{"compound": "Sn4GeSi7", "space_group": "Cm", "method": "DFT (LDA)", "formation energy [eV/atom]": 0.16}
{"compound": "In5Al2GaSe8", "space_group": "C2", "method": "DFT-r2SCAN", "formation energy [eV/atom]": -0.67}
{"compound": "LaAg2", "space_group": "P6/mmm", "method": "DFT-PBEsol", "formation energy [eV/atom]": -0.27}
{"compound": "CdCo4O5", "space_group": "I-4m2", "method": "DFT-r2SCAN", "formation energy [eV/atom]": -1.11}